Mn5VNb4 (#123), (101)-oriented surface, 8.8 Å film by r2SCAN+rVV10 -> work function Φ 3.84 eV
Au2Cs3Br (#123), (110)-oriented surface, 11.9 Å film by vdW-DF2 -> theoretical energy band gap 2.07 eV
Mg6SrGe2 (#123), Si dopant on a Ge site (SiGe), 1 in 8 by PBEsol -> near-Fermi-level density of states (DOS, window half-width ≈ 0.4 eV) 0.359 states/eV per atom
Ir2NiCu2Al5 (Amm2) by HISS -> near-Fermi-level density of states (DOS, window half-width ≈ 0.2 eV) 0.174 states/eV per atom
MnAlF5 (Cmcm), Ge substituting for Al, 1 in 6 by RS-DDH -> largest single-site spin moment (m_max) 4.682 μ_B
Au4YCa3 (#229), Mg dopant on a Ca site (MgCa), 1 in 12 by AM05 (remark: doubtful: it includes the strain energy of another functional's geometry) -> energy of substitution 0.50 eV
Al4ZnNi (#141), (110)-oriented surface, 10.2 Å film by HSE06 -> near-Fermi-level density of states (DOS, window half-width ≈ 0.2 eV) 0.329 states/eV per atom
In2SrN2 (#194), (11-20)-oriented surface, 5.2 Å film by PBEsol -> work function Φ 3.38 eV
Ta (#194) by rev-vdW-DF2 -> near-Fermi-level density of states (DOS, window half-width ≈ 0.4 eV) 0.747 states/eV per atom
δ-Al3Pd2 (#164), (11-20)-oriented surface, 4.2 Å film by PBEsol -> near-Fermi-level density of states (DOS, window half-width ≈ 0.2 eV) 0.621 states/eV per atom
VNbO5 (#129) by PBEsol (remark: doubtful) -> directionally averaged hole effective mass (harmonic mean) 2.031 m₀
ScSb5Se6Te3 (#8), 2D sheet, 2 layers by rVV10 -> energy of cleavage 0.48 J/m^2
CaV2O6 (C2/c) by PBEsol -> Hill-averaged shear modulus G_H 17.74 GPa, VRH Young's modulus 46.00 GPa, isotropic Poisson ratio (VRH) 0.296, aggregate compressional wave velocity V_P 4.723 km/s, S-wave velocity of the polycrystalline material 2.542 km/s
Hf4CN3 (#123), (110)-oriented surface, 6.8 Å film by PBEsol (remark: doubtful) -> near-Fermi-level density of states (DOS, window half-width ≈ 0.2 eV) 0.202 states/eV per atom
Al2InP2Sb (#156), Si dopant on a P site (SiP) (next to 3 Al and 1 In), 25% Si by r2SCAN -> near-Fermi-level density of states (DOS, window half-width ≈ 0.4 eV) 0.165 states/eV per atom
Mn3N2, (101)-oriented film, about 11 Å thick by PBEsol (remark: not the ground state; doubtful) -> lattice parameter a 2.793 Å, b lattice parameter 12.18 Å, ⟨d_NN⟩ 1.864 Å, vertical distance between the top and bottom atoms 9.237 Å
ZnHgMg2Te4 (#115), Ga dopant on a Zn site (GaZn), 1 in 4 by r2SCAN (remark: doubtful) -> net spin magnetisation per cell 0.500 μ_B, largest single-site spin moment (m_max) 0.133 μ_B
CsUAuSe3 (Cmcm), (110) surface, 4.0 Å film by r2SCAN -> EA 3.22 eV
In2B2PAs3 (Cm) by LDA -> theoretical energy band gap 0.00 eV
Pt10CdSbSi2 (I4/mmm) by r2SCAN -> mean atomic volume 15.9 Å3/atom
SrPdZnGa2 (I-4m2) by r2SCAN+D3(BJ) -> near-Fermi-level density of states (DOS, window half-width ≈ 0.2 eV) 0.499 states/eV per atom
Al3Ga3P4Sb2 (#8) by r2SCAN -> lattice parameter a 13.33 Å, b lattice parameter 4.020 Å, lattice parameter c 11.38 Å
Na3Cs2Br5 (#12) by PET-OMat-S+D3(BJ) (machine-learned potential) -> θ_D^el 150.0 K
Sb4SSeTe4 (#8), 2D sheet, 1 layer by rev-vdW-DF2 -> directionally averaged hole effective mass (harmonic mean) 0.356 m₀